DFT (PBEsol) gives HgBaS2 [R-3m] a C13 of 25.27 GPa, a C33 of 66.35 GPa, a C44 of 0.87 GPa and a Poisson's ratio (Voigt–Reuss–Hill average) of 0.448.
AM05 gives Zn3Mg2S3Te2 [R3m] a formation enthalpy of -0.75 eV per atom.
hybrid DFT (HSE06) predicts that Sc2TaPt3 [Immm] has a lowest zone-center optical phonon frequency (negative if imaginary) of 61.62 cm-1.
SevenNet-0 (machine-learned potential) gives ordered GeS0.4Se0.6 [R-3m] a mean atomic volume of 22.0 Å^3/atom.
DFT (PBEsol) gives LuAlSi2O7 [C2] a calculated energy gap of 4.78 eV.
hybrid DFT (HSE06) predicts that NaHf2N3 [P-3m1] (+1% biaxial strain in the (0001) plane) has a strain perpendicular to the (0001) plane of -0.333 %.
HISS gives AlRh2W [I4/mmm] (on the lattice of TaRh2Al) a density of states N(E) averaged over approximately E_F ± 0.2 eV of 0.761 states/eV per atom and a mean magnitude of the group velocity on the Fermi surface of 3.110 10⁵ m/s.
DFT (PBEsol) predicts that TaCa3O4 [P2/c] has a lowest zone-center optical phonon frequency (negative if imaginary) of -72.88 cm-1.
PET-OMat-S (machine-learned potential) gives CdAgPdHf [F-43m] a formation enthalpy of -0.28 eV per atom.
DFT (r2SCAN) predicts that Tl2At3 [I41/amd] has a C44 of 4.09 GPa, a Poisson's ratio (Voigt–Reuss–Hill average) of 0.355, an isotropic aggregate V_P of 1.812 km/s, a S-wave velocity of the polycrystalline material of 0.858 km/s and a θ_D from the mean sound velocity of 82.37 K.
mBEEF gives Ca4PBiO [I4mm] a mean atomic volume of 25.0 Å^3/atom.
PET-OMat-S (machine-learned potential) predicts that CaTaIr [P4/nmm] has a G_VRH of 29.12 GPa, a Young's modulus E in the Hill approximation of 78.15 GPa, a C11 of 160.8 GPa, a C12 of 83.15 GPa, a C13 of 55.57 GPa and a C33 of 85.98 GPa.